Computed values

* Hg₄S₃Te [Pm]: PET-OMat-S (machine-learned potential) lowest optical phonon at the zone centre (negative if imaginary) 10.48 cm⁻¹
* Pb₆SSe₄Te [P3m1], ε_biax = +1.2% in the (0001) plane: SevenNet-0 (machine-learned potential) volume 30.7 Å³/atom
* TaCu₅Au₄ [C2/m]: SevenNet-0 (machine-learned potential) energy of formation -0.02 eV/atom
* Sr₄Sc₂C [I4₁/amd], under an applied pressure of 4.5 GPa: DFT (r2SCAN) volume 31.1 Å³/atom